Computed values

Crystal	Symmetry	System	Theory	Remark	Result
Zr$_2$NbAu	#123	-	hybrid DFT (HSE06)	-	average DOS within approximately ±0.2 eV of the Fermi level 0.813 states/eV per atom; average electron speed at the Fermi level 4.725 10⁵ m/s
Cs$_2$LiBi	#63	Sn$_\text{Bi}$, on 1 of 8 sublattice sites	DFT (PBEsol)	-	substitutional energy 1.4 eV
In$_3$GaTe$_2$Se$_2$	#6	neutral Cu$_\text{i}$, 32-atom supercell, referenced to the pure elements	rVV10	doubtful	ΔE$_f$ 1.1 eV
GaAl$_3$BAs$_5$	#160	-	DFT (LDA)	doubtful: the gap is so narrow that the bands may be inverted	electron effective mass 0.07 m_e
Mo$_2$Se$_3$Te	#6	neutral V$_\text{Se}$ (site 1 of 3), 24-atom supercell, referenced to the pure elements	rVV10	-	ΔE$_f$ 2.9 eV
TaMnPt$_2$	#123	neutral V$_\text{Mn}$, 32-atom host supercell	DFT (r2SCAN)	-	mean radial displacement of the defect's first coordination shell (positive outward) -0.015 angstrom; maximum host-atom displacement 0.048 angstrom
CdGeTeO$_6$	#149	(11$\bar{2}$0) surface, d$_{slab}$ = 5.1 Å	DFT (PBEsol)	-	surface energy per unit area 1.2 J m⁻²
L12 NbRh$_3$	-	Sb$_\text{Nb}$, 25% Sb doping	WC	-	average DOS within approximately ±0.4 eV of the Fermi level 0.712 states/eV per atom
CdCo$_2$F$_6$	#162	(10$\bar{1}$0) surface, d$_{slab}$ = 13.4 Å	DFT (r2SCAN)	doubtful: the cell isn't fully relaxed	surface energy per unit area 0.9 J m⁻²
Mg$_2$Y$_3$In	#123	(110) surface, d$_{slab}$ = 8.0 Å	DFT (PBEsol)	-	vacuum work function 3.7 eV
Au$_2$SnBi	#59	(100) surface, d$_{slab}$ = 6.6 Å	r2SCAN+SOC	-	theoretical bandgap 0.0 eV
CsNaPtAs$_2$	#63	-	rMS-RPBEl	doubtful: it includes the strain energy of another functional's geometry	formation energy per atom -0.5 eV atom⁻¹